Computed values

BiO$_6$SbZn$_2$ (R3, No. 146) by r²SCAN (remark: signs depend on the cell's orientation) => ions' part of the Pockels coefficient (r33) -22.3 pm/V, ions' part of the Pockels coefficient (r51) -1.34 pm/V, ions' part of the Pockels coefficient (r11) -0.35 pm/V, ions' part of the Pockels coefficient (r22) -0.24 pm/V, ions' part of the Pockels coefficient (r41) -0.09 pm/V, ions' part of the Pockels coefficient (r13) 0.25 pm/V
AuPSr$_2$ (P2$_1$/m, No. 11) by r2SCAN+SOC (remark: The undoped crystal's own electrons and holes change the coefficient by 10 μV/K or more up to 10¹⁹ per cm³ at 900 K, and the second set's often at heavier doping and lower temperature too. Those values hang on the gap, and on giving electrons and holes the same relaxation time. r2SCAN usually makes a gap too narrow. HSE06 gives these bands a gap of 1.18 eV) => undoped Seebeck coefficient with scattering by density of states (600 K) -744 μV/K, undoped Seebeck coefficient with scattering by density of states (900 K) -521 μV/K
Lu$_4$O$_{12}$Zr$_3$ (P$\bar{1}$, No. 2) by r²SCAN => mean on site force constant (Lu) 246 N/m, mean on site force constant (Zr) 349 N/m, mean on site force constant (O) 197 N/m
Ni$_9$O$_{10}$Zn (P$\bar{1}$, No. 2) by r2SCAN+U => mean on site force constant (Zn) 147 N/m, mean on site force constant (Ni) 203 N/m, mean on site force constant (O) 169 N/m